{"formula": "orthorhombic Ge₂LiN₃", "sg": "Cmc2₁", "case": "(010) slab, LiGe₂N₂-terminated, with N beneath, from the bulk band edges", "xc": "r²SCAN", "electron affinity χ [eV]": 2.75}
{"formula": "orthorhombic BiMg₂Sn", "sg": "Cmcm", "xc": "r2SCAN+rVV10", "bulk interlayer spacing [Å]": 14.66, "shortest interlayer contact distance d_min [Å]": 3.49}